Calculated properties

When kyanite (Al2O5Si) is calculated with rigid-ion Morse (force field), the shear modulus (Hill average) is 114.3 GPa and the Young's modulus (Hill average) is 289.4 GPa. Experiment gives it a shear modulus of 96.6 GPa (kyanite, 298 K). Experiment gives Al2O5Si (sillimanite, Pnma) a Young's modulus of 235.9 GPa.

We ran MACE-MPA-0 (machine-learned potential) on rhombohedral zinc metastannate (ZnSnO3) in #155 (remark: without LO-TO splitting) and found that its highest zone-center phonon is 630 cm-1.

When rhombohedral ordered In0.4Ga0.6P in #160 is calculated with SevenNet-l3i5 (machine-learned potential), the shear modulus (Hill average) is 34.67 GPa, the Young's modulus (Hill average) is 87.34 GPa, the elastic constant C11 is 107.5 GPa, the elastic constant C12 is 35.21 GPa, the elastic constant C13 is 33.44 GPa and the elastic constant C33 is 126.9 GPa.

We ran DFT (PBE) on trigonal Au5CoSn6 in #164 and found that its density of states within about 0.4 eV of the Fermi level is 0.471 states/eV per atom.

When rhombohedral ordered Mg0.4Zn0.6S0.6Se0.4 in #160 is calculated with DFT (PBEsol), the volume is 21.8 Å³/atom.

We ran DFT (PBEsol) on monoclinic CdPb3Se3Te in #8 (remark: doubtful; without LO-TO splitting) and found that its highest zone-center phonon is 134 cm-1.

We ran DFT-LDA on rhombohedral MoN4Ti2Zr in #160 (ε_biax = +2.4% in the (10-10) plane) and found that its calculated band gap is 0.00 eV.

When MoO2 in I41/amd is calculated with DFT-LDA (remark: doubtful: the run may have ended in a false, metastable or unconverged electronic or spin state), the density of states within about 0.2 eV of the Fermi level is 1.195 states/eV per atom, the spin polarisation near the Fermi level is 5.42 % and the largest spin moment on one atom is 0.172 μB.

We ran DFT (PBE) on orthorhombic PdPtSi2 in #26 (ε_biax = -2% in the (001) plane) and found that its longest distance from Pt to its first shell of neighbours is 2.970 Å and its strain normal to the (001) plane is 2.206 %.

We ran PET-OMAD-S (machine-learned potential) on Pt3Zn3Sb2 in Pmm2 (at 8 GPa) and found that its volume is 15.9 Å³/atom.

When rhombohedral ordered MnZr0.5Ti0.5O3 in #146 (ε_biax = +1.5% in the (0001) plane) is calculated with SevenNet-0 (machine-learned potential), the volume is 12.2 Å³/atom.

When orthorhombic Mo3NbW in #42 is calculated with MACE-MPA-0 (machine-learned potential) (remark: without LO-TO splitting), the highest zone-center phonon is 238 cm-1.

We ran PET-OMAD-S (machine-learned potential) on tetragonal CoMo in #123 (remark: without LO-TO splitting) and found that its highest zone-center phonon is 240 cm-1.

We ran AM05 on orthorhombic HfO4Sn in #65 (biaxially strained by +1.6% in the (100) plane, cell otherwise fixed) and found that its electron effective mass is 0.29 m_e.

We ran DFT (r2SCAN) on rhombohedral C4GePb5 in #160 (under an applied pressure of 1 GPa) and found that its density of states within about 0.2 eV of the Fermi level is 0.180 states/eV per atom.

When rhombohedral ordered AlAs0.25Sb0.75 in #160 is calculated with DFT (r2SCAN), the volume is 27.8 Å³/atom.

When SnGeSi2O8 in C2 (+1.6% uniaxial strain along [100], other dimensions held) is calculated with PBE+D3(BJ), the electron effective mass is 0.57 m_e.

We ran optB88-vdW on InAlN2 in Cm (-1.2% biaxial strain in the (100) plane) and found that its calculated smallest direct gap is 1.362 eV. Experimentally, Al0.5In0.5N (alloy, wurtzite, P63mc) has an optical gap of 2.56 eV (film, sputtered on sapphire, degenerate n-type 10^20-10^21 cm-3, Burstein-Moss shifted).

When cubic aluminum nitride (AlN) in #225 is calculated with DFT (r2SCAN) (remark: doubtful: it includes the strain energy of another functional's geometry), the energy relative to the zinc blende structure is 122.5 meV/atom.

When tetragonal CuMn2S4Sc in #123 is calculated with DFT (PBE), the lattice constant a is 4.386 Å, the lattice constant c is 6.707 Å, the density is 4.461 g/cm³ and the mean distance to the nearest neighbour is 2.347 Å.

When tetragonal ordered Cd0.2Zn0.8Te in #119 is calculated with DFT-LDA, the density is 5.954 g/cm³, the mean distance to the nearest neighbour is 2.622 Å, the lattice constant a is 4.299 Å, the lattice constant c is 30.54 Å and the mean distance from the Te site to its 4 nearest neighbours is 2.638 Å.

We ran PET-OMat-S (machine-learned potential) on rhombohedral Ge2SbV in #160 and found that its volume is 20.2 Å³/atom.

We ran DFT (PBE) on LaYAl2O6 in R32 and found that its formation energy is -3.43 eV/atom.

We ran GFN1-xTB (tight binding) on hexagonal MoS8SnW2 in #187 (remark: doubtful: it relaxed to a cell whose proportions differ from the given one's by over 8%) and found that its shear modulus (Hill average) is 26.76 GPa, its Young's modulus (Hill average) is 71.00 GPa, its elastic constant C11 is 192.5 GPa, its elastic constant C12 is 47.79 GPa and its elastic constant C13 is 19.40 GPa.